Calculated properties

DFT (PBE) run on intermetallic AlNi (space group R-3m), +3% biaxial strain in the (0001) plane finished: DOS within ~0.2 eV of EF = 0.394 states/eV per atom, ⟨vF⟩ = 6.512 10⁵ m/s, energy relative to the unstrained structure = 16.57 meV atom⁻¹, mean in-plane stress σ∥ (positive = tensile) = 6.933 GPa
DFT-LDA run on L10 MnGa (space group P4/mmm), +1% biaxial strain in the (001) plane finished: DOS within ~0.2 eV of EF = 0.479 states/eV per atom, ⟨vF⟩ = 5.022 10⁵ m/s, degree of spin polarisation around EF = -29.79 %, largest local magnetic moment (spin contribution) = 2.663 μ_B
WC run on lanthanum boride (LaB6) (space group Pm-3m) finished: DOS within ~0.2 eV of EF = 0.130 states/eV per atom
MS2 run on intermetallic TiNbCu4 (space group F-43m), +3% biaxial strain in the (001) plane finished: DOS within ~0.2 eV of EF = 1.606 states/eV per atom
DFT-LDA run on intermetallic PtRhCo2 (space group R-3m) finished: DOS within ~0.2 eV of EF = 1.274 states/eV per atom, ⟨vF⟩ = 3.259 10⁵ m/s, degree of spin polarisation around EF = -49.59 %, largest local magnetic moment (spin contribution) = 1.955 μ_B
DFT-LDA run on intermetallic CoPdPt (space group P3m1) finished: DOS within ~0.2 eV of EF = 1.167 states/eV per atom, ⟨vF⟩ = 3.547 10⁵ m/s, degree of spin polarisation around EF = -62.73 %, largest local magnetic moment (spin contribution) = 1.977 μ_B
DFT-LDA run on potassium copper chromium sulfide (K4CuCrS4) (space group I222), +2% biaxial strain in the (001) plane, other dimensions held finished: DOS within ~0.2 eV of EF = 0.499 states/eV per atom, degree of spin polarisation around EF = 100 %, largest local magnetic moment (spin contribution) = 2.988 μ_B, energy relative to the unstrained structure = 4.459 meV atom⁻¹, mean in-plane stress σ∥ (positive = tensile) = 1.371 GPa
DFT (PBEsol) run on barium copper arsenide (BaCu2As2) (space group I4/mmm), at 20 GPa finished: DOS within ~0.2 eV of EF = 0.260 states/eV per atom
DFT (PBEsol) run on intermetallic Li6PtPb2 (space group P-62m) finished: DOS within ~0.2 eV of EF = 0.239 states/eV per atom
PBE+D3(BJ) run on bcc Au (remark: doubtful) finished: DOS within ~0.2 eV of EF = 0.282 states/eV per atom
DFT (PBE) run on HfFeNO (space group R3m) finished: DOS within ~0.2 eV of EF = 0.497 states/eV per atom, ⟨vF⟩ = 1.996 10⁵ m/s, degree of spin polarisation around EF = -100 %, largest local magnetic moment (spin contribution) = 2.733 μ_B
DFT (PBE) run on intermetallic RuRh (space group C2) finished: DOS within ~0.2 eV of EF = 0.967 states/eV per atom
DFT (PBE) run on TaIrO4 (space group Cmmm) finished: DOS within ~0.2 eV of EF = 0.250 states/eV per atom, arithmetic mean of the Voigt and Reuss shear moduli = 71.81 GPa, polycrystalline Young's modulus (Hill) = 196.6 GPa, Voigt-Reuss-Hill Poisson ratio ν_VRH = 0.369, isotropic aggregate VP = 5.737 km/s, S-wave velocity of the polycrystalline material = 2.616 km/s
DFT (PBE) run on intermetallic TaAgCo2 (space group P4/mmm) (remark: doubtful) finished: DOS within ~0.2 eV of EF = 0.176 states/eV per atom
rev-vdW-DF2 run on WCS (space group C2/m), at 7.5 GPa finished: DOS within ~0.2 eV of EF = 0.379 states/eV per atom
r2SCAN meta-GGA run on Heusler Ni2MnSb (space group Fm-3m) finished: DOS within ~0.2 eV of EF = 0.498 states/eV per atom, ⟨vF⟩ = 4.777 10⁵ m/s, degree of spin polarisation around EF = -14.36 %, largest local magnetic moment (spin contribution) = 3.925 μ_B
WC run on C15 NbCr2 (space group Fd-3m), +3% biaxial strain in the (001) plane finished: DOS within ~0.2 eV of EF = 1.050 states/eV per atom
DFT (PBE) run on iron selenide (FeSe), 2D form (remark: doubtful) finished: DOS within ~0.2 eV of EF = 0.716 states/eV per atom
rVV10 run on Cu3PS4 (space group Pm), -0.8% biaxial strain in the (001) plane finished: DOS within ~0.2 eV of EF = 0.394 states/eV per atom
DFT (PBEsol) run on lanthanum telluride (LaTe) (space group Fm-3m), on the lattice of CeTe finished: DOS within ~0.2 eV of EF = 0.617 states/eV per atom, ⟨vF⟩ = 7.109 10⁵ m/s
r2SCAN meta-GGA run on strontium barium lead sulfide (SrBaPb2S6) (space group I-42m), at 1 GPa (remark: doubtful) finished: DOS within ~0.2 eV of EF = 0.051 states/eV per atom
PW91 run on SiIn (space group I-4m2) finished: DOS within ~0.2 eV of EF = 0.495 states/eV per atom, ⟨vF⟩ = 10.06 10⁵ m/s
DFT-LDA run on rock salt TiN, +1.5% uniaxial strain along [110], other dimensions held finished: DOS within ~0.2 eV of EF = 0.395 states/eV per atom, ⟨vF⟩ = 7.391 10⁵ m/s, energy relative to the unstrained structure = 3.786 meV atom⁻¹, axial stress under uniaxial loading (tensile positive) = 8.583 GPa
DFT-LDA run on platinum telluride (PtTe) (space group R-3m), -3.6% biaxial strain in the (10-10) plane, other dimensions held finished: DOS within ~0.2 eV of EF = 0.465 states/eV per atom, ⟨vF⟩ = 8.620 10⁵ m/s
DFT (PBEsol) run on intermetallic ThCo2 (space group Fd-3m) finished: DOS within ~0.2 eV of EF = 1.177 states/eV per atom, arithmetic mean of the Voigt and Reuss shear moduli = 42.92 GPa, polycrystalline Young's modulus (Hill) = 118.4 GPa, elastic stiffness constant C11 = 205.2 GPa, elastic stiffness constant C12 = 142.7 GPa, elastic stiffness constant C44 = 53.09 GPa
DFT-LDA run on Mo (space group Im-3m) finished: DOS within ~0.2 eV of EF = 0.622 states/eV per atom, ⟨vF⟩ = 8.049 10⁵ m/s
MS2 run on NiPdGe (space group P4/nmm) finished: DOS within ~0.2 eV of EF = 0.173 states/eV per atom
DFT-LDA run on hafnium zirconium chromium nitride (Hf2ZrCr2N5) (space group R3m) finished: DOS within ~0.2 eV of EF = 0.427 states/eV per atom, degree of spin polarisation around EF = 14.31 %, largest local magnetic moment (spin contribution) = 1.913 μ_B
DFT-LDA run on intermetallic TiCu (space group Amm2), -3% uniaxial strain along [100] finished: DOS within ~0.2 eV of EF = 0.946 states/eV per atom, energy relative to the unstrained structure = 5.092 meV atom⁻¹, axial stress under uniaxial loading (tensile positive) = -3.963 GPa
WC run on hafnium tungsten oxide (HfWO5) (space group Pm), +3% biaxial strain in the (100) plane (remark: doubtful) finished: DOS within ~0.2 eV of EF = 0.077 states/eV per atom
PW91 run on Ca2CdZnSe4 (space group P4/mmm) (remark: doubtful) finished: DOS within ~0.2 eV of EF = 0.121 states/eV per atom
r2SCAN meta-GGA run on vanadium oxide (VO2) (space group Fm-3m) finished: DOS within ~0.2 eV of EF = 0.603 states/eV per atom, ⟨vF⟩ = 1.505 10⁵ m/s, degree of spin polarisation around EF = 100 %, arithmetic mean of the Voigt and Reuss shear moduli = 98.42 GPa, polycrystalline Young's modulus (Hill) = 263.6 GPa, largest local magnetic moment (spin contribution) = 0.987 μ_B